Compound; Space group; Case; Method; Result; measured
InC; Fm-3m; -; DFT-PBEsol; "C44 57.10 GPa; VRH Poisson's ratio 0.305; longitudinal sound speed in the polycrystalline material 5.428 km/s; vt (polycrystal) 2.877 km/s; Debye temperature ΘD from the average sound velocity 402.3 K"; -
2H-CSi; -; initially wurtzite; SevenNet-l3i5+D3(BJ) (machine-learned potential); "C44 102.9 GPa; VRH Poisson's ratio 0.268; Vickers hardness HV from an empirical formula 18.52 GPa; longitudinal sound speed in the polycrystalline material 10.93 km/s; vt (polycrystal) 6.155 km/s; Debye temperature ΘD from the average sound velocity 937.6 K"; "CSi (3C, F-43m): Debye temperature 1200 K; CSi (phase not stated): Vickers hardness 2600 kgf/mm², longitudinal speed of sound 12.2 km/s (ceramic, ultrasonic pulse-echo), transverse speed of sound 7.54 km/s (ceramic, armour-grade tile, density 3.152 g/cm3, ultrasonic); CSi (α, P63mc): Poisson's ratio 0.142 (ceramic, 298 K, sintered)"
Al2InSb3; P3m1; -; PET-OMat-S (machine-learned potential); "C44 20.67 GPa; VRH Poisson's ratio 0.283; Vickers hardness HV from an empirical formula 3.426 GPa; longitudinal sound speed in the polycrystalline material 4.042 km/s; vt (polycrystal) 2.225 km/s; Debye temperature ΘD from the average sound velocity 231.9 K"; -
Sn5S3Te2; R-3m; -; SevenNet-l3i5 (machine-learned potential); C44 25.52 GPa; -
body-centered cubic W; -; -; PBEsol+SOC; C44 155.2 GPa; C44 160.7 GPa (single crystal, 298 K)
ordered HgS0.8Te0.2; I-4m2; -; PET-MAD-S 1.6 (machine-learned potential); "C44 19.19 GPa; VRH Poisson's ratio 0.381; longitudinal sound speed in the polycrystalline material 3.007 km/s; vt (polycrystal) 1.319 km/s; Debye temperature ΘD from the average sound velocity 146.3 K"; -
AlP; R-3m; -; GFN1-xTB (tight binding); "C44 25.81 GPa; VRH Poisson's ratio 0.298; Vickers hardness HV from an empirical formula 3.927 GPa; longitudinal sound speed in the polycrystalline material 6.545 km/s; vt (polycrystal) 3.509 km/s; Debye temperature ΘD from the average sound velocity 411.5 K"; "AlP (F-43m): Debye temperature 687 K (300 K); AlP (zincblende, F-43m): Knoop hardness 500 kgf/mm² (300 K)"
Nb; Im-3m; -; DFT-r2SCAN; "C44 11.42 GPa; VRH Poisson's ratio 0.438; longitudinal sound speed in the polycrystalline material 4.885 km/s; vt (polycrystal) 1.626 km/s; Debye temperature ΘD from the average sound velocity 210.2 K"; C44 28.7 GPa (bcc, single crystal, adiabatic), Poisson's ratio 0.397 (bcc), longitudinal speed of sound 5100 m/s (bcc, 293 K), transverse speed of sound 2092 m/s (293 K), Debye temperature 276 K (calorimetric, limit T to 0 K)